Computed values

Ag3 Al2 Au8 (Cmmm), Sn atom occupying an Al lattice site, substituted fraction x = 1/4
functional: r2SCAN+SOC
mean density of states in a window of roughly ±0.4 eV centred on E<sub>F</sub>: 0.314 states/eV per atom

C3 Ge2 Si3 (Pm), neutral Ge vacancy (site 1 of 2), cell size N<sub>atoms</sub> = 32
functional: PBEsol
mean density of states in a window of roughly ±0.4 eV centred on E<sub>F</sub>: 0.148 states/eV per atom

C4 Cr1 Ti3 (R-3m), neutral Ti vacancy (site 2 of 2), cell size N<sub>atoms</sub> = 32
functional: r2SCAN+rVV10
mean density of states in a window of roughly ±0.4 eV centred on E<sub>F</sub>: 0.351 states/eV per atom
electron spin polarization in an energy window around E<sub>F</sub>: 30.39 %
net spin magnetisation per cell: 5.664 Bohr magnetons
largest single-site spin moment (m<sub>max</sub>): 1.753 Bohr magnetons

A15 Mo<sub>3</sub>Ge, Sb atom occupying a Ge lattice site, substituted fraction x = 1/8
functional: PBEsol
mean density of states in a window of roughly ±0.4 eV centred on E<sub>F</sub>: 0.513 states/eV per atom

La2 Mg1 Mo1 O6 (R-3), neutral O vacancy, cell size N<sub>atoms</sub> = 30
functional: LDA
mean density of states in a window of roughly ±0.4 eV centred on E<sub>F</sub>: 0.731 states/eV per atom
net spin magnetisation per cell: 0.007 Bohr magnetons
largest single-site spin moment (m<sub>max</sub>): 0.004 Bohr magnetons

C2 N4 Ta3 W3 (P3m1), Cl atom occupying a N lattice site (site 3 of 4), substituted fraction x = 1/16
functional: rev-vdW-DF2
mean density of states in a window of roughly ±0.4 eV centred on E<sub>F</sub>: 0.244 states/eV per atom

Co1 Pt3 Se8 (R-3m)
functional: r2SCAN+rVV10
mean density of states in a window of roughly ±0.4 eV centred on E<sub>F</sub>: 0.354 states/eV per atom

Ge3 La2 Pt1 (Pmm2)
functional: r²SCAN
mean density of states in a window of roughly ±0.4 eV centred on E<sub>F</sub>: 0.423 states/eV per atom

La1 Mg1 Pd2 (R-3m)
functional: HSE06
mean density of states in a window of roughly ±0.4 eV centred on E<sub>F</sub>: 0.387 states/eV per atom

Sc3Se2 (Pnma), Zr substituting for Sc (site 2 of 3), 1 in 24
functional: PBEsol
mean density of states in a window of roughly ±0.4 eV centred on E<sub>F</sub>: 0.631 states/eV per atom

Nb2 Pt1 S8 Ti1 (P3m1)
functional: LDA
mean density of states in a window of roughly ±0.4 eV centred on E<sub>F</sub>: 0.394 states/eV per atom

Ag2 Cu1 (P3m1), Cd atom occupying an Ag lattice site (site 3 of 6), substituted fraction x = 1/24
functional: PBEsol
mean density of states in a window of roughly ±0.4 eV centred on E<sub>F</sub>: 0.271 states/eV per atom

La5 P1 Se4 (I4/mmm), neutral Se vacancy (site 1 of 2), cell size N<sub>atoms</sub> = 30
functional: r²SCAN
mean density of states in a window of roughly ±0.4 eV centred on E<sub>F</sub>: 0.570 states/eV per atom

As2 Mo1 Ta1 (P-3m1)
functional: HSE06
mean density of states in a window of roughly ±0.4 eV centred on E<sub>F</sub>: 0.353 states/eV per atom

Cr1 In1 Pt6 (P4/mmm)
functional: r²SCAN
mean density of states in a window of roughly ±0.4 eV centred on E<sub>F</sub>: 0.884 states/eV per atom
electron spin polarization in an energy window around E<sub>F</sub>: 38.16 %
largest single-site spin moment (m<sub>max</sub>): 3.098 Bohr magnetons

Mg4Au2Sn (R-3m), In substituting for Sn, 1 in 4
functional: HSE06
mean density of states in a window of roughly ±0.4 eV centred on E<sub>F</sub>: 0.299 states/eV per atom

Pd1 Pt1 Sb2 (P-3m1), neutral Pd antisite on the Sb site, cell size N<sub>atoms</sub> = 36
functional: WC
mean density of states in a window of roughly ±0.4 eV centred on E<sub>F</sub>: 0.506 states/eV per atom

Cr1 Pd12 Sn3 (P4/mmm), neutral Sn vacancy (site 2 of 2), cell size N<sub>atoms</sub> = 32
functional: r²SCAN
mean density of states in a window of roughly ±0.4 eV centred on E<sub>F</sub>: 0.739 states/eV per atom
electron spin polarization in an energy window around E<sub>F</sub>: 25.29 %
net spin magnetisation per cell: 6.148 Bohr magnetons
largest single-site spin moment (m<sub>max</sub>): 3.461 Bohr magnetons

Ba3Zn4Ge2 (C2/m), neutral Ba vacancy (site 2 of 2), 27-atom cell
functional: HSEsol+SOC
mean density of states in a window of roughly ±0.4 eV centred on E<sub>F</sub>: 0.424 states/eV per atom

Al3 Pt1 Ru4 Ti2 (Cm), Ga atom occupying an Al lattice site (next to 3 Al, 8 Ru and 3 Ti), substituted fraction x = 1/9
functional: r²SCAN
mean density of states in a window of roughly ±0.4 eV centred on E<sub>F</sub>: 0.338 states/eV per atom

Mn3Co4Si (I4/mmm), Ge substituting for Si, 1 in 4
functional: PBEsol
mean density of states in a window of roughly ±0.4 eV centred on E<sub>F</sub>: 0.591 states/eV per atom
electron spin polarization in an energy window around E<sub>F</sub>: 79.56 %
net spin magnetisation per cell: 51.98 Bohr magnetons
largest single-site spin moment (m<sub>max</sub>): 2.868 Bohr magnetons

N3 Ti4 (Cmmm), Mo atom occupying a Ti lattice site (5-fold site), substituted fraction x = 1/16
functional: HISS
mean density of states in a window of roughly ±0.4 eV centred on E<sub>F</sub>: 0.331 states/eV per atom

Hf2NbVN4 (Cm)
functional: r2SCAN+rVV10
mean density of states in a window of roughly ±0.4 eV centred on E<sub>F</sub>: 0.249 states/eV per atom

As2 Te2 Ti1 Zr1 (Imm2), neutral Ti vacancy, cell size N<sub>atoms</sub> = 30
functional: PBEsol
mean density of states in a window of roughly ±0.4 eV centred on E<sub>F</sub>: 0.381 states/eV per atom